Simulation summary

A surface Cu atom (bonded to 9 Cu, and to Cl of the adsorbate; level with the adsorbate-free surface's top heavy atom; one of 3 alike) beside reacted SiHCl3 (split into Cl2HSi (on Cu) and Cl (on Cu)) on bare (111)-oriented copper surface (surface coverage 1.14 nm⁻²) was studied in r2SCAN ΔSCF on r2SCAN+rVV10 geometries (remark: its lab check passed, but had no case like this; other products may be lower), where its core-level Cu 2p3/2 binding energy (from the Fermi level, calibrated to one measured line) equals 932.56 eV, its core-level Cu 2p3/2 binding-energy shift (relative to the substrate's own line) equals -0.24 eV, its initial-state part of the Cu 2p3/2 shift (relative to the substrate's own line) equals -0.34 eV and its final-state (screening) part of the Cu 2p3/2 shift (relative to the substrate's own line) equals 0.10 eV.